Computed values

1. Mg2FeCo3 (R-3m): r²SCAN interband ε2 (0.5 eV) 85, interband ε2 (0.75 eV) 49, interband ε2 (1 eV) 30, interband ε2 (1.25 eV) 26, interband ε2 (1.5 eV) 19, interband ε2 (2 eV) 18
2. hexagonal BF<sub>15</sub>O<sub>3</sub>Te<sub>3</sub> (P6<sub>3</sub>/m, #176): r²SCAN+rVV10 energy above hull 3 meV/atom, cohesive energy 3.77 eV/atom, density 3.99 g/cm³, formation energy with spin-orbit coupling -2.142 eV/atom
3. orthorhombic Ga<sub>4</sub>I<sub>5</sub>In (Immm, #71): r²SCAN+rVV10 electron density of states mass 0.48 m_e, effective density of conduction states at 300 K 8.3e+18 per cm³, distance to the next conduction band 0.38 eV, hole mass 0.31 m_e, hole density of states mass 0.53 m_e, effective density of valence states at 300 K 9.6e+18 per cm³
4. rhombohedral AgBr<sub>6</sub>V (R-3, #148): r²SCAN+rVV10 formation energy -0.66 eV per atom
5. monoclinic C<sub>8</sub>H<sub>12</sub>N<sub>6</sub>NiO<sub>6</sub> (P2<sub>1</sub>/c, #14): r²SCAN+rVV10 elastic constant (C11) 37.3 GPa, elastic constant (C12) 27.0 GPa, elastic constant (C13) 15.5 GPa, elastic constant (C22) 51.4 GPa, elastic constant (C23) 27.1 GPa, elastic constant (C33) 23.8 GPa
6. tetragonal InSc<sub>4</sub> (I4/mmm, #139): r²SCAN field gradient Vzz (In) -7.42 ×10²¹ V/m², field gradient's asymmetry (In) 0.00, quadrupole coupling size (In) 139 MHz, highest NQR line (In) 23.1 MHz
7. monoclinic Cr<sub>2</sub>KTe<sub>4</sub> (P2/m, #10): r²SCAN+rVV10 magnetisation 0.29 T, spin polarisation at Fermi level 39 %
8. orthorhombic BNiW (Pnma, #62): r²SCAN resistivity times mean free path along worst axis 16.0 ×10⁻¹⁶ Ω m²
9. cubic barium holmium niobate (Fm-3m, #225): r²SCAN distance to the next valence band 0.00 eV
10. NaTl2AlF6 (R-3m): r²SCAN hole mass (in the ab plane) 1.5 m_e, hole mass (along c) 6.2 m_e
11. monoclinic S<sub>6</sub>Te<sub>2</sub>Zr (C2/m, #12): r²SCAN+rVV10 hole mass (at 7° from the normal to the ab plane) 0.21 m_e, hole mass (along b) 0.91 m_e, hole mass (at 7° from a) 4.2 m_e
12. monoclinic BrI<sub>3</sub>In<sub>4</sub> (P2/c, #13): r²SCAN+rVV10 energy above hull 35 meV/atom, cohesive energy 2.59 eV/atom, density 5.30 g/cm³, formation energy with spin-orbit coupling -0.527 eV/atom
13. trigonal yttrium monoxide (P-3m1, #164): r²SCAN+rVV10 electrons per atom (filled shells, Y 4d) 1.4, band centre from the valence band top (filled shells, Y 4d) -3.79 eV, electrons per atom (filled shells, O 2p) 4.9, band centre from the valence band top (filled shells, O 2p) -5.31 eV
14. monoclinic Au<sub>6</sub>Mg<sub>2</sub>Rh (C2/m, #12): r²SCAN elastic constant (C44) 47.2 GPa, elastic constant (C55) 33.1 GPa, elastic constant (C66) 61.7 GPa, elastic constant (C15) -1.1 GPa, elastic constant (C25) 4.8 GPa, elastic constant (C35) 0.2 GPa
15. C4H2O4N2 (P21/c): r²SCAN+rVV10 nearest neighbours (H–N) 1.03 Å, nearest neighbours (C–O) 1.21 Å
16. cubic HgK<sub>4</sub>Np<sub>3</sub>O<sub>12</sub> (Im-3m, #229): r²SCAN+U nearest neighbours (Np–O) 1.93 Å, nearest neighbours (Hg–O) 2.35 Å, nearest neighbours (K–O) 3.02 Å
17. trigonal MgO<sub>6</sub>PtTe (P-31c, #163): HSE calculated band gap 4.00 eV
18. tetragonal AlHfIrRh (I-4m2, #119): r²SCAN field gradient Vzz (Al) 0.23 ×10²¹ V/m², field gradient's asymmetry (Al) 0.00, quadrupole coupling size (Al) 0.799 MHz, highest NQR line (Al) 0.240 MHz
19. FeTi3Te6 (R-3): r²SCAN sizes of spin moments (with spin-orbit coupling, Fe) 3.27 μB, sizes of spin moments (with spin-orbit coupling, Ti) 0.58 μB, net spin moment (with spin-orbit coupling) 1.86 μB per formula unit
20. monoclinic La<sub>2</sub>Rh<sub>2</sub>Sn (C2/c, #15): r²SCAN elastic constant (C44) 20.1 GPa, elastic constant (C55) 23.5 GPa, elastic constant (C66) 32.9 GPa, elastic constant (C15) -6.5 GPa, elastic constant (C25) 3.4 GPa, elastic constant (C35) -3.8 GPa
21. triclinic Ca<sub>2</sub>MgV<sub>2</sub>O<sub>8</sub>·2H<sub>2</sub>O (P-1, #2): HSE calculated band gap 5.35 eV
22. orthorhombic In<sub>2</sub>La<sub>3</sub>NiRh<sub>2</sub>Sn (Amm2, #38): r²SCAN states at the Fermi level per eV per atom of its element (La 5d) 0.62, states at the Fermi level per eV per atom of its element (La 4f) 0.087, states at the Fermi level per eV per atom of its element (Ni 3d) 0.54, states at the Fermi level per eV per atom of its element (Rh 4d) 0.38, states at the Fermi level per eV per atom of its element (In 5s) 0.030, states at the Fermi level per eV per atom of its element (In 5p) 0.50
23. rhombohedral Bi<sub>2</sub>MgO<sub>6</sub>Zr (R3, #146): HSE calculated least direct gap 4.34 eV, calculated band gap with spin-orbit coupling 3.81 eV, calculated least direct gap with spin-orbit coupling 3.87 eV
24. Nb3WFe8 (P3m1): r²SCAN field gradient Vzz (W) -2.97 ×10²¹ V/m², field gradient's asymmetry (W) 0.00